First-principles data

Compound & Space group & System & Theory & Result & measured \\
\hline
YCrF6 & R-3 & -3% biaxial strain in the (0001) plane & HSE06 & cell parameter a 5.588 Å; ρ_calc 3.290 g/cm3; mean NN distance 1.937 Å; shortest Y–X distance (X in the first shell) 2.170 Å; d_max from Y to its first coordination shell 2.170 Å & - \\
tetragonal SiTe4Tl2Zn & I-42m, no. 121 & - & r2SCAN & cell parameter a 8.573 Å; cell parameter along the c axis 6.825 Å; ρ_calc 6.705 g/cm3; mean NN distance 2.777 Å; average distance between Tl and its 10 nearest neighbours 3.591 Å & - \\
Ni5Ag & P4/mmm & - & r2SCAN & cell parameter a 2.562 Å; cell parameter along the c axis 10.66 Å; ρ_calc 9.529 g/cm3; mean NN distance 2.453 Å & - \\
tetragonal silver aluminum telluride & I-42d, no. 122 & - & r2SCAN & cell parameter a 6.375 Å; cell parameter along the c axis 12.10 Å; ρ_calc 5.269 g/cm3; mean NN distance 2.676 Å; average distance between Te and its 4 nearest neighbours 2.717 Å & a = 6.309, c = 11.85 Å (chalcopyrite, 298 K) \\